## indium zinc oxide (amorphous, 5 In per 1 Zn), In atom (bonded to 5 O; to 6 O without the defect; 2.53 Å from the defect) at an O vacancy holding one H (charge +1; as H on metal; the missing O was bonded to 4 In; nearest metals In at 2.0 Å, In at 2.4 Å, In at 2.5 Å, In at 2.7 Å and Zn at 3.1 Å)
DFT (r2SCAN) results
remark: not checked against measurements; a learned potential made the glass; without the cell's charged background, about 0.2 eV higher per unit of positive charge; with the core hole its sign may differ
In 1s BE shift (initial state only) vs. mean In BE of the defect-free film: 0.39 eV
initial-state In 1s core-level binding energy shift relative to the same atom in the defect-free structure: 0.38 eV

## amorphous In-Ga oxide (In:Ga = 1:2), O atom (bonded to 1 In and 2 Ga at 1.83 to 2.14 Å) (the lower in coupling of 2 such), defect-free, quenched sample 8
r²SCAN with semicore states results
remark: such values missed their lab check; a learned potential made the glass
¹⁷O C_Q: 5.60 MHz

## beta-Si3N4 (P63/m), Hf on Si's site next to a vacancy of N, on the N site with 3 Si neighbours at a mean 1.74 Å, net spin 1 μB at charge -2 and 0 μB at charge -3
DD-r²SCAN + one-dimensional multiphonon theory with HSE06 coupling results
remark: the repulsion is overstated; such values missed their lab check badly, and real capture can be far faster
σn (direct multiphonon, 300 K, q = -2): 2.5e-20 cm²

## clean (110) face of InSb, reaction AsH3(g) → AsH2* + H* (dissociative adsorption; AsH2 goes to the In atom and H to the Sb atom) at two bonded surface atoms (bare In and bare Sb), 1.80 nm² cell
r²SCAN+rVV10 results
remark: not checked against measurements
E_ads of the unreacted molecule (negative = bound): -0.55 eV
energy of the product relative to the separated reactants: -0.16 eV
energy of reaction from isolated reactants to product, at the best site identified: -0.46 eV

## hexagonal Ti (P6_3/mmc, No. 194), alternating A- and B-type close-packed steps on the (0001) surface, unreconstructed, one layer high, from the vicinal (0 1 -1 11) surface with terraces 13.8 Å wide, mean of two alternating steps
r²SCAN+rVV10 on rescaled PBEsol geometries results
remark: this method missed its lab check; run without spin, though a magnetic state lies lower
step energy per repeat unit along the edge: 222 meV
E_step per unit length: 75.7 meV/Å

## subsurface P interstitial at the Si-terminated (112) surface of tetragonal WSi2, 1.2 P atoms/nm², most stable site up to 2.15 Å deep
BEEF-vdW on rescaled rev-vdW-DF2 geometries results
remark: the same calculation in rev-vdW-DF2 missed its lab check on pure metals; a host atom moved far off its site; metastable, as a structure with a displaced host atom lies over 1 eV lower
P absorption energy E_abs referenced to gas-phase PH3 − 3/2 H2 (negative values are exothermic): 3.58 eV
energy referenced to phosphorus adsorbed on the surface: 4.61 eV

## dissociation of adsorbed Mo((CH3)3CN)2Cl2 into Mo((CH3)3CN)Cl2* plus (CH3)3CN* on molybdenum ((110) facet) preloaded with 14.3 Zn per square nanometre, 1.75 nm² cell
RPBE//rev-vdW-DF2 results
remark: the barrier may be far too high, as the top wasn't joined to the reactant; no saddle, as the path falls straight to the products
barrier along the proposed path, relative to the gas-phase reactant: 2.09 eV

## As vacancy near the heterointerface of Al0.25Ga0.75As grown pseudomorphically on GaAs(001), 7.8 Å into the Al0.25Ga0.75As from interface 2, at a site bonded to 1 Al + 3 Ga
hybrid DFT (HSE06) results
remark: one site in one model; a metastable level; not converged with the cell's size; this method missed its lab check; includes rebonding
vertical trap level above EV of GaAs, charge state -2 → -3: 1.43 eV
relaxation energy after the vertical transition from charge -2 to -3: 0.35 eV
vertical trap level above EV of GaAs, charge state -3 → -2: 0.78 eV
relaxation energy after the vertical transition from charge -3 to -2: 0.30 eV
total mass-weighted displacement, -2/-3: 3.5 amu^½ Å

## clean Re(0001), ordered monolayer of the thiol C6H6S (R-SH → RS* + ½ H2, R = phenyl), 3.81 molecules per nm², 2 per cell
optB88-vdW on rev-vdW-DF2 geometries results
remark: not checked against measurements; noisy by about 0.05 eV
φ (uncoated substrate): 5.25 eV

## alpha-quartz SiO2 (P3221), Mg on Si's site next to a vacancy of O, net spin 0 μB at charge 0 and 1 μB at charge -1, in a metastable form at charge 0
HISS + one-dimensional multiphonon theory with HSE06 coupling results
remark: it has rearranged away from the named sites; one vibration describes it poorly; other routes probably dominate; such values missed their lab check badly, and real capture can be far faster
hole capture cross section by direct multiphonon emission at 300 K for the defect in charge state -1: 1.1e-21 cm²

## dissociation of adsorbed (CH3)2NNH2 into adsorbed CH3N(CH2)NH2 and H on PF3-precovered Ru(0001) (2.9 PF3 per nm²), 1.02 nm² cell
r²SCAN+rVV10//rev-vdW-DF2 results
remark: the same calculation in rev-vdW-DF2 missed its lab check on clean surfaces' barriers; any barrier to entering the layer is left out
apparent activation energy relative to the gas-phase reactant: -1.63 eV

## 4H-CSi (P6_3mc, No. 186), C_{Si}-V_{Si} associate, on the hexagonal site of Si and the quasi-cubic site of Si, net spin 3 μB at charge -1 and 2 μB at charge -2
HISS results
remark: the spin is unsure
offset ΔQ of the potential energy curve minima for charge states -1 and -2: 0.75 amu^½ Å
maximum atomic displacement between charge states -1 and -2: 0.06 Å

## α-Al2O3(0001) slab with a fluorinated surface holding 10.2 F per nm², ligand transfer F* + SiCl4 → Cl* + SiFCl3, which hands Cl to a top Al atom (originally bonded to 2 O and 2 F; already with 1 Cl in place of as many F), 1.37 nm² cell
ωB97M-V//r²SCAN+rVV10 results
remark: not checked against measurements; the starting surface has a lower form
adsorption energy E_ads prior to reaction, with negative values for exothermic adsorption: -0.40 eV
energy of the adsorbed product state with respect to the separated reactants: 0.31 eV
reaction energy with the surface in its lowest-energy configuration found, separated reactants to separated products: 0.71 eV

## gas-phase dissociative ionization e⁻ + Sb(SMe)3 → Sb(SMe)2 + SMe⁺ (rearranged) + 2 e⁻
CCSD(T)//ωB97X-D3(BJ) results
remark: not checked against measurements
thermochemical reaction threshold ΔE(0 K): 10.32 eV

## t-HfO2, Ir_{Hf}
DFT (r2SCAN) results
remark: this charge state isn't settled
Q_Bader(Ir), q = -3: 0.48 e

## carbon substituting for oxygen together with added fluorine near the amorphous HfO2/amorphous InGaZnO4 interface, 0.9 Å into the amorphous InGaZnO4 from interface 1
TASK results
remark: one site in one model; one charge is only metastable; the glass itself may hold the carrier; includes a wider rearrangement of the stack; the same calculation in HSE06 missed its lab check
+2/+1 CTL referenced to the VBM of amorphous InGaZnO4: 2.70 eV
+1/0 CTL referenced to the VBM of amorphous InGaZnO4: 3.06 eV
+1/-1 CTL referenced to the VBM of amorphous InGaZnO4: 2.84 eV
0/-1 CTL referenced to the VBM of amorphous InGaZnO4: 2.62 eV

## Cu_Mo at the coincidence interface of tetragonal MoSi2(110) with wurtzite AlN(000-1) terminated by N, one solute atom per 0.71 nm², matched at 4:9 surface cells, rotated by 0.1°, AlN strained by -2.8% and -3.1%
DFT (PBEsol) results
remark: not checked against measurements; an idealized interface, with no sites tried inside the AlN
ΔE_seg for the lowest-energy segregation site, bulk MoSi2 substitutional reference (negative = attractive): -2.20 eV

## ScF3(100) (5-fold-coordinated site), reaction Sc(CF3COO)2* + F* → Sc vacancy + ScF(CF3COO)2(g) at a top Sc atom (originally bonded to 5 F), 1.62 nm² cell
r²SCAN+rVV10 results
remark: not checked against measurements; a state may be metastable; includes a rearrangement of the surface; the vacancy's form may be peculiar to r2SCAN+rVV10
energy cost of releasing the etch product from the surface into the gas phase: 5.89 eV

## H/AlN(0001), with the reaction site excluded from the H coverage, reaction OH* + H* → H2O(g) (recombinative desorption) at two neighbouring top atoms (Al-OH and Al-H), H on three top atoms in four, 1.00 nm² cell
r²SCAN+rVV10 results
remark: this method missed its lab check on barriers; a higher saddle may lie on the way
activation energy barrier (Ea): 2.25 eV
Ea,rev (from adsorbed products): 0.22 eV
ΔE‡_overall, largest rise from any state to a subsequent one, desorption step included: 4.02 eV

## heavily H-doped ZnO (P6₃mc) at a doping level of 5.9×10²⁰ cm⁻³ (1.39% of O replaced), periodic array of neutral dopants, at the undoped r2SCAN lattice, no spin-orbit coupling
LAK on r²SCAN geometries results
remark: the same calculation in HSE06 missed its lab check
optical effective mass for E ∥ c (pure host, rigid bands, equal electron count): 0.389 m_0
in-plane (⊥ c) electron optical mass for the rigid-band host at equal carrier concentration: 0.403 m_0

## monoclinic Ga2O3, Al_{Ga}-Mg_{Ga} associate, charge +1, spin 1, on the Ga site with 6 O at a mean 2.00 Å and the Ga site with 6 O at a mean 2.00 Å, about C1 symmetry, nucleus: Mg with 6 O at 1.96 to 2.16 Å, part of the defect, 2.14 Å from the atom with the most spin
r²SCAN on HSE06 geometries results
²⁵Mg quadrupolar coupling constant CQ: -9.47 MHz
Voronoi spin population of the atom: -0.008 electrons

## CdS (P63mc), wurtzite structure, in tension along [2-1-10], other stresses relaxed
DFT (r2SCAN) results
small-strain Young's modulus: 49 GPa

## reactant complex (RC) of the protolysis Rh(NH2)3F3(g) + NH3(g) → Rh(NH2)4F2(g) + HF(g), doublet
PW6B95-D3(BJ)//ωB97X-D3(BJ) results
remark: not checked against measurements; spin-contaminated
enthalpy at 298 K with respect to the infinitely separated reactants: -47.9 kJ mol⁻¹

## adsorbate-free cubic-phase TaN(100) with structural distortion, O atom (bonded to H, and to Ta of the surface) of intact adsorbed OH, coverage 0.65 per nm²
PBEsol ΔSCF on r²SCAN+rVV10 geometries results
remark: its lab check passed, but had no case like this; the thin slab distorts; the surface is metastable, as it has a lower form; the slab is probably too thin, so it may be 0.4 eV off
BE(O 1s) relative to the Fermi edge with single-line experimental calibration: 531.39 eV

## one additional O atom incorporated in an amorphous W2C matrix, mean over cells, without zero-point energy
DFT (r2SCAN) results
remark: not checked against measurements; an unconverged hop may be higher; a most stable site has a host atom moved to another place, and a lower one may have been missed; for H in metallic glasses such barriers are mostly above the measured ones; a learned potential made the glass
activation barrier for diffusion: 2.78 eV

## bulk SnF4 crystal (I4/mmm), etch reaction SnF4(s) + 2 N2H4(g) → SnF4(N2H4)2(g)
ωB97M-V//r²SCAN+rVV10 results
remark: only r2SCAN+rVV10 has a lab check's verdict
overall reaction energy, normalized per atom removed: -0.69 eV

## gallium zinc oxide (amorphous, 2 Ga per 1 Zn), Ga atom (bonded to 4 O; 2.71 Å from the defect) at an O vacancy holding one H (charge +1; as H on metal; the missing O was bonded to 3 Ga; nearest metals Ga at 1.6 Å, Ga at 2.2 Å, Ga at 2.7 Å, Zn at 3.2 Å and Ga at 3.5 Å)
DFT (r2SCAN) results
remark: not checked against measurements; a learned potential made the glass; without the cell's charged background, about 0.2 eV higher per unit of positive charge; with the core hole its sign may differ
Ga 1s BE shift (initial state only) vs. mean Ga BE of the defect-free film: 0.55 eV
initial-state Ga 1s core-level binding energy shift relative to the same atom in the defect-free structure: 0.25 eV

## polar orthorhombic (Pca21) ZrO2 with La on 6.25% of the cation sites and compensating vacancies on 1.56% of the O sites, (001) film at 0% biaxial strain, one quasi-random Zr30La2O63 cell, lowest unconstrained path found for polarization reversal in 32 formula units
r²SCAN+rVV10 results
remark: not checked against measurements
barrier height for polarization switching: 26.1 meV per formula unit

## [NbO(H3SiO4)2(OH)(H2O)2] in aqueous solution, distorted octahedral, singlet, ligand bound by 2 O, protonated at O ×6; ligand, in any protonation state: silicate
ωB97M-V/SMD//B3LYP-D4 with no outer waters results
intrinsic atomic orbital (IAO) charge of the Nb atom: 1.83 e
average H3SiO4 ligand charge (IAO): -0.49 e
average intrinsic atomic orbital (IAO) charge per coordinated water molecule: 0.13 e
IAO atomic charge of the oxido ligand: -0.68 e
OH ligand charge (IAO): -0.43 e
IAO charge on the most positive H: 0.436 e

## amorphous In-Ga oxide (In:Ga = 1:1), H atom (neighbours Ga at 1.64 Å (which has 4 O), In at 2.14 Å (5 O); nearest O at 2.49 and 2.56 Å) at an O vacancy with one H 3.2 Å away (charge 0; as H on metal; the missing O was bonded to 1 In and 2 Ga; the metals nearest to the vacant site are In at 1.6 Å, Ga at 2.0 Å, Ga at 2.7 Å, Ga at 3.5 Å and In at 3.7 Å)
HSE06 on r²SCAN geometries results
remark: not checked against measurements; a learned potential made the glass; this form is never the stable one in HSE06
¹H isotropic hyperfine coupling constant: 12.8 MHz
A_min(¹H) (hyperfine principal value of smallest magnitude): 10.8 MHz
¹H HFCC (intermediate-magnitude principal component): 11.4 MHz
¹H hyperfine coupling tensor principal component (largest in magnitude): 16.3 MHz

## Ir(EtCp)(CO)2 + CH3 → Ir(cyclo[C(CHCH3)CHCHCHCH])(CO)2 + CH4 (gas-phase abstraction)
ωB97M-V//ωB97X-D3(BJ) results
remark: this method missed its lab check on transition metals' reaction enthalpies
enthalpy change from reactants to products at 298 K: -66.1 kJ mol⁻¹
Gibbs free energy of reaction at 100 °C and 1 bar: -68.5 kJ mol⁻¹
Gibbs free energy of reaction at 200 °C and 1 bar: -68.8 kJ mol⁻¹
Gibbs free energy of reaction at 300 °C and 1 bar: -69.1 kJ mol⁻¹
Gibbs free energy of reaction at 400 °C and 1 bar: -69.3 kJ mol⁻¹

## Al(C2H5)3* + RuCl2(CO)3* -> Al(C2H5)3Cl* + RuCl(CO)3* on Al/Ru-terminated RuAl (110)
rev-vdW-DF2 results
remark: the barrier may be too low, as DFT didn't follow the whole path
stretched Ru-Cl bond length in the TS geometry (bond breaking): 3.09 Å
Al-Cl bond length in the transition state (forming bond): 3.16 Å
ν‡ (magnitude of the imaginary frequency, fixed slab): 20 cm^-1
q_ads(TS), net Bader charge: -2.00 e
zero-point energy correction to the forward activation energy: 0.02 eV